DFT results

| Compound | Space group | System | Theory | Remark | Result |
|---|---|---|---|---|---|
| O1-NiO2 | P-3m1 | +0.8% uniaxial strain along [1-100] | r2SCAN+D3(BJ) | - | strain energy 0.677 meV atom⁻¹; uniaxial stress (tension positive) 2.830 GPa |
| Al4GaN5 | I4/m | -3% strain applied along the [100] axis | PET-MAD-S 1.6 (machine-learned potential) | - | strain energy 9.039 meV atom⁻¹; uniaxial stress (tension positive) -11.89 GPa |
| In2F3 | C2/m | +1.5% biaxial strain in the (001) plane, other dimensions held | r2SCAN | - | strain energy 1.405 meV atom⁻¹; mean biaxial stress (tension positive) 1.339 GPa |
| BaSrNb4O12 | P2/m | -2.4% biaxial strain in the (100) plane | PBEsol | - | strain energy 8.432 meV atom⁻¹; mean biaxial stress (tension positive) -4.038 GPa |
| Te2PtS6 | C2/m | +1.5% uniaxial strain along [010] | r2SCAN+D3(BJ) | - | strain energy 1.752 meV atom⁻¹; uniaxial stress (tension positive) 1.586 GPa |
| Hg3Se4Te2Zn3 | P3m1 | -4.5% strain applied along the [0001] axis | Stillinger-Weber (force field) | - | strain energy 11.64 meV atom⁻¹; uniaxial stress (tension positive) -3.004 GPa |
| rutile O2V | P4_2/mnm | -1.2% strain applied along the [110] axis | SevenNet-l3i5 (machine-learned potential) | doubtful: it relaxed to a cell whose proportions differ from the given one's by over 8% | strain energy 1.736 meV atom⁻¹; uniaxial stress (tension positive) -4.559 GPa |
| CsTmS2 | R-3m | +1% biaxial strain in the (0001) plane | SevenNet-l3i5 (machine-learned potential) | - | strain energy 1.511 meV atom⁻¹; mean biaxial stress (tension positive) 0.835 GPa |
| WC-type BRu | - | +1.6% strain applied along the [11-20] axis | PET-OMAD-S (machine-learned potential) | - | strain energy 2.917 meV atom⁻¹; uniaxial stress (tension positive) 5.556 GPa |
| Ge5Si5Sn6 | P3m1 | +2% biaxial strain in (0001), no Poisson relaxation | r2SCAN | - | strain energy 9.703 meV atom⁻¹; mean biaxial stress (tension positive) 2.955 GPa |
| Ba2Bi2O7 | C2/m | ε_biax = -2.4% in the (010) plane | PBEsol | - | strain energy 4.915 meV atom⁻¹; mean biaxial stress (tension positive) -1.448 GPa |
| N2ScY | C2/m | -4.5% strain applied along the [010] axis | PBEsol | - | strain energy 28.94 meV atom⁻¹; uniaxial stress (tension positive) -16.36 GPa |
| Cd2O8Zr3 | C2/m | ε_biax = +1% in the (010) plane | r2SCAN | - | strain energy 1.773 meV atom⁻¹; mean biaxial stress (tension positive) 2.214 GPa |
| S2Se2Te2W3 | P3m1 | ε_biax = -1% in the (0001) plane | rev-vdW-DF2 | - | strain energy 3.132 meV atom⁻¹; mean biaxial stress (tension positive) -2.256 GPa |
| BaCdPt | P4/nmm | ε_biax = -1.2% in the (001) plane | PET-OMAD-S (machine-learned potential) | - | strain energy 1.107 meV atom⁻¹; mean biaxial stress (tension positive) -0.592 GPa |
| Nb11Ta | Immm | ε_biax = -1% in the (010) plane | MACE-MPA-0 (machine-learned potential) | - | strain energy 2.477 meV atom⁻¹; mean biaxial stress (tension positive) -2.337 GPa |
| YbAsO4 | I41/amd | +3% uniaxial strain along [001], other dimensions held | MACE-MPA-0 (machine-learned potential) | - | strain energy 7.133 meV atom⁻¹; uniaxial stress (tension positive) 5.078 GPa |
| GeO8Zr3 | I-42m | +2.4% shear, axes [001] and [110] | PBEsol | - | strain energy 0.642 meV atom⁻¹; shear stress σs 0.786 GPa |
| Ir7Nb5 | Pmm2 | ε_biax = +3.6% in the (001) plane | PET-OMat-S (machine-learned potential) | - | strain energy 48.55 meV atom⁻¹; mean biaxial stress (tension positive) 11.54 GPa |
| β-As2Te3 | R-3m | +1.6% uniaxial strain along [0001] | rev-vdW-DF2 | - | strain energy 0.633 meV atom⁻¹; uniaxial stress (tension positive) 0.464 GPa |
| orthorhombic BeSiN2 | Pna21 | -1.5% biaxial strain in the (001) plane | PET-OMAD-S (machine-learned potential) | - | strain energy 7.153 meV atom⁻¹; mean biaxial stress (tension positive) -9.330 GPa |
| HT-GePtTi | Pnma | ε_biax = -1.5% in the (001) plane | PBEsol | - | strain energy 7.184 meV atom⁻¹; mean biaxial stress (tension positive) -4.745 GPa |
| SrB6 | Pm-3m | -2.25% uniaxial strain along [110], other dimensions held | PET-OMat-S (machine-learned potential) | - | strain energy 4.917 meV atom⁻¹; uniaxial stress (tension positive) -6.726 GPa |
| CoFe5Ni | Cm | ε_biax = -1.5% in the (100) plane | PET-OMat-S (machine-learned potential) | - | strain energy 4.215 meV atom⁻¹; mean biaxial stress (tension positive) -3.903 GPa |
| AlB2Fe2 MAB phase | - | ε_biax = +1.6% in the (001) plane | CHGNet 0.3.0 (machine-learned potential) | - | strain energy 3.123 meV atom⁻¹; mean biaxial stress (tension positive) 3.287 GPa |
| BrF2Na | R-3m | -3.6% biaxial strain in (0001), no Poisson relaxation | WC | - | strain energy 8.152 meV atom⁻¹; mean biaxial stress (tension positive) -2.116 GPa |
| In2BiS4 | Imma | +4.5% uniaxial strain along [010], other dimensions held | PBEsol | - | strain energy 10.70 meV atom⁻¹; uniaxial stress (tension positive) 3.138 GPa |
| MgBe2Zn2S5 | R3m | -1% biaxial strain in the (10-10) plane | SevenNet-l3i5 (machine-learned potential) | - | strain energy 1.586 meV atom⁻¹; mean biaxial stress (tension positive) -1.390 GPa |
| anti-La2O3-type Mg3N2 | - | ε_biax = -3% in the (11-20) plane | MACE-MPA-0 (machine-learned potential) | - | strain energy 14.00 meV atom⁻¹; mean biaxial stress (tension positive) -6.634 GPa |
| Co4Si3Zn | R3 | ε_biax = -0.8% in the (0001) plane | SevenNet-l3i5 (machine-learned potential) | - | strain energy 1.519 meV atom⁻¹; mean biaxial stress (tension positive) -2.722 GPa |
| PbTaNbV2O11 | R3m | -1% biaxial strain in the (0001) plane | PET-MAD-S 1.6 (machine-learned potential) | - | strain energy 1.901 meV atom⁻¹; mean biaxial stress (tension positive) -1.960 GPa |
| GeIn2O6Pt | R3 | +3.6% strain applied along the [0001] axis | r2SCAN+D3(BJ) | - | strain energy 5.681 meV atom⁻¹; uniaxial stress (tension positive) 4.396 GPa |